mTASK predicts that K2NaVO8 [I-42m] (remark: doubtful) has an electron band mass of 8.94 m₀. mTASK predicts that Ga3Al3Te2SeS3 [P31m] has an electron band mass of 0.58 m₀. rMS-RPBEl gives MgGeN₂ [P3m1, trigonal] (remark: doubtful: the gap is so narrow that the bands may be inverted) an electron band mass of 0.11 m₀. r²SCAN gives Cs4Sr4P2BiAs [I4mm] an electron band mass of 0.24 m₀.